First-principles data

Q: What does DFT-r2SCAN give for Ba$_{2}$Zn$_{3}$ (Cmce)?
A: The bare conduction-electron plasma energy E$_{p}$ is 3.02 eV, the lowest principal unscreened plasma frequency is 2.47 eV, the energy of the lowest-lying plasmon is 8.96 eV, the LSPR quality factor −ε′/ε″ (λ = 633 nm) is 0.25, the percentage of solar radiation absorbed by an opaque slab is 38 % and the luminous transmittance T$_{lum}$ for a 10 nm thin film is 30 %.

Q: What does DFT-r2SCAN give for PuOF$_{2}$ (C2/c)?
A: The m*$_{DOS}$ (electrons) is 5.1 m_e, the conduction-band effective DOS at room temperature is 2.9e+20 cm^-3, the gap to the next-higher conduction band in the same spin channel is 0.16 eV, the energy separation to the opposite-spin conduction band minimum is 1.05 eV, the m$_{h}$* is 3.1 m_e and the density-of-states mass m$_{d}$* for holes is 2.5 m_e.

Q: What does DFT-r2SCAN give for La$_{2}$Pd$_{3}$AgSn$_{4}$ (P$\bar{4}$m2)?
A: The real part of the relative permittivity at 633 nm is -3.8 and the optical dielectric constant (imaginary part, 633 nm) is 15.

Task: estimate the r²SCAN+rVV10 result for Cl6 Cs1 Mg1 Y1 (P312).
Answer: m*$_{DOS}$ (electrons) 6.7 m_e, conduction-band effective DOS at room temperature 4.3e+20 cm^-3, energy of the next conduction band above the lowest one 0.11 eV, m$_{h}$* 6.0 m_e, density-of-states mass m$_{d}$* for holes 13 m_e and N$_{v}$ at room temperature 1.1e+21 cm^-3

Q: What does DFT-HSE06 give for TiV$_{3}$O$_{8}$ (Cc)?
A: The calculated lowest direct bandgap is 2.31 eV.

Task: estimate the r²SCAN+rVV10 result for Cs2TiI2Cl4 (I4/mmm).
Answer: m*$_{DOS}$ (electrons) 6.2 m_e, conduction-band effective DOS at room temperature 3.9e+20 cm^-3, energy of the next conduction band above the lowest one 0.00 eV, m$_{h}$* 1.5 m_e, density-of-states mass m$_{d}$* for holes 2.8 m_e and N$_{v}$ at room temperature 1.2e+20 cm^-3

Task: estimate the DFT-r2SCAN result for BaSr$_{2}$Ag$_{2}$ (P4/mbm).
Answer: L* 83, CIELAB red-green coordinate a* -2, b* value 3 and C*$_{ab}$ 4

Q: What does DFT-r2SCAN give for Hf$_{3}$N$_{2}$ (P$\bar{3}$m1)?
A: The density of states at the Fermi level is 0.51 per eV per atom.

Q: What does r²SCAN+rVV10 give for C$_{12}$H$_{17}$NS (P2$_{1}$)?
A: The effective hole mass parallel to a is 1.8 m_e and the effective mass of holes in the b direction is 33 m_e.

Q: What does r²SCAN+rVV10 give for BaCaBiH (P4/nmm)?
A: The hydrogen 1s occupation number per atom is 1.6 and the occupied H 1s band center relative to the valence band maximum is -1.80 eV.

Q: What does DFT-r2SCAN give for Ta$_{2}$Mn$_{3}$Co (R$\bar{3}$m)?
A: The ε″ (interband, 3 eV) is 18 and the ε″ (interband, 5 eV) is 11.

Task: estimate the DFT-r2SCAN result for ScZn$_{5}$ (P6/mmm).
Answer: real part of the relative permittivity at 633 nm 3.4 and optical dielectric constant (imaginary part, 633 nm) 20

Task: estimate the r²SCAN+rVV10 result for Sr$_{3}$Y$_{3}$ScTe$_{8}$ (R$\bar{3}$m).
Answer: calculated energy band gap 0.0 eV

Q: What does DFT-HSE06 give for CdZn2(BO3)2 (P1)?
A: The calculated lowest direct bandgap is 4.08 eV and the calculated E$_{g}$ (with SOC) is 4.08 eV.

Q: What does DFT-r2SCAN give for MnCoRhSb (F-43m)?
A: The DOS(E$_{F}$) (with SOC) is 0.19 per eV per atom.

Q: What does DFT-r2SCAN give for CsZnF$_{4}$ (C2/c)?
A: The average Cs Bader charge is 0.94 e, the average Zn Bader charge is 1.74 e and the average F Bader charge is -0.67 e.

Q: What does DFT-HSE06 give for C$_{26}$H$_{36}$N$_{2}$O$_{6}$P$_{2}$ (P$\bar{1}$)?
A: The calculated lowest direct bandgap is 5.60 eV and the calculated E$_{g}$ (with SOC) is 5.56 eV.

Q: What does DFT-r2SCAN give for TaCo2B2 (I4/mmm)?
A: The bare conduction-electron plasma energy E$_{p}$ is 5.52 eV, the lowest principal unscreened plasma frequency is 4.48 eV, the energy of the lowest-lying plasmon is 21.77 eV, the LSPR quality factor −ε′/ε″ (λ = 633 nm) is 0.08, the percentage of solar radiation absorbed by an opaque slab is 40 % and the luminous transmittance T$_{lum}$ for a 10 nm thin film is 23 %.

Q: What does DFT-r2SCAN give for Tl$_{3}$Al$_{2}$(PO$_{4}$)$_{3}$ (Pnma)?
A: The average Bader volume per Tl atom is 28.8 Å^3, the average Bader volume per Al atom is 3.3 Å^3, the average Bader volume per P atom is 2.7 Å^3 and the average Bader volume per O atom is 15.3 Å^3.

Task: estimate the r²SCAN+U result for Na$_{5}$FeF$_{8}$ (Cmmm).
Answer: nearest-neighbour bond length d(Fe–F) 1.93 Å and nearest-neighbour bond length d(Na–F) 2.18 Å

Task: estimate the DFT-r2SCAN result for Au$_{14}$GeSb (Amm2).
Answer: formation energy from the elements 0.1 eV atom⁻¹

Task: estimate the DFT-r2SCAN result for Ba$_{2}$RuO$_{5}$(OH) (Cm).
Answer: net spin moment 0.0 μB/atom

Task: estimate the r²SCAN+rVV10 result for Ca$_{2}$LaInN (P4/mmm).
Answer: nearest-neighbour bond length d(Ca–N) 2.48 Å, nearest-neighbour bond length d(La–N) 2.52 Å and nearest-neighbour bond length d(La–In) 3.51 Å

Q: What does DFT-r2SCAN give for BaMgAu$_{2}$Sn (I$\bar{4}$m2)?
A: The intraband plasma frequency is 4.07 eV, the RMS Fermi velocity is 6.36 ×10⁵ m/s, the ρ$_{0}$ × λ is 20.0 ×10⁻¹⁶ Ω m², the smallest principal plasma frequency is 3.76 eV, the ħω_p (max) is 4.22 eV and the resistivity–mean free path product along the best axis is 17.9 ×10⁻¹⁶ Ω m².

Q: What does r²SCAN+rVV10 give for Fr$_{2}$TlYI$_{6}$ (Fm$\bar{3}$m)?
A: The m*$_{DOS}$ (electrons) is 2.2 m_e, the conduction-band effective DOS at room temperature is 8.4e+19 cm^-3, the energy of the next conduction band above the lowest one is 0.09 eV, the m$_{h}$* is 0.71 m_e, the density-of-states mass m$_{d}$* for holes is 1.6 m_e and the N$_{v}$ at room temperature is 5.2e+19 cm^-3.

Task: estimate the DFT-r2SCAN result for Sc$_{2}$GaSn$_{3}$ (I4$_{1}$/amd).
Answer: average Sc Bader charge 1.42 e, average Ga Bader charge -0.36 e and average Sn Bader charge -0.83 e

Task: estimate the DFT-HSE06 result for Ba2CuAuAs2 (P-6m2).
Answer: calculated energy band gap 0.0 eV

Q: What does DFT-r2SCAN give for VAgAu$_{4}$ (Pmmm)?
A: The 44 component of the elastic stiffness tensor in Voigt notation is 63.5 GPa, the 55 component of the elastic stiffness tensor in Voigt notation is 42.8 GPa and the 66 component of the elastic stiffness tensor in Voigt notation is 76.3 GPa.

Task: estimate the DFT-r2SCAN result for KCuScF$_{6}$ (C2).
Answer: net spin moment 0.1 μB/atom

Q: What does DFT-r2SCAN give for HfOsAs (P$\bar{6}$2m)?
A: The arsenic 4p occupation number per atom is 3.5 and the occupied As 4p band centre relative to E$_{F}$ is -5.62 eV.

Q: What does DFT-r2SCAN give for Ca$_{3}$Ni$_{7}$In$_{2}$ (R$\bar{3}$m)?
A: The average Bader volume per Ca atom is 13.3 Å^3, the average Bader volume per Ni atom is 16.9 Å^3 and the average Bader volume per In atom is 18.8 Å^3.

Task: estimate the DFT-r2SCAN result for Ti$_{3}$ZnC (Cmcm).
Answer: reflectance at a wavelength of 450 nm 43 %, reflectance at a wavelength of 550 nm 44 %, reflectance at a wavelength of 633 nm 49 % and reflectance at a wavelength of 650 nm 50 %